Computed values

Task: estimate the PBEsol+DMFT result for FeIr$_{2}$ (space group C2/m) (remark: not the ground state).
Answer: largest long-lived d-shell local moment in the paramagnetic state 1.149 Bohr magnetons, maximum instantaneous local moment of a d shell 2.147 Bohr magnetons and ratio of the quasiparticle effective mass to the band mass 1.891

Q: What does HSE give for a neutral aluminum antisite on the phosphorus site (AlP) (site 2 of 3) in InAlB$_{2}$P$_{4}$ (space group Pmm2) (periodic cell with 32 atoms)?
A: The theoretical widest band gap in the vicinity of the Fermi level is 0.845 eV and the theoretical energy gap between occupied and unoccupied states is 0.845 eV.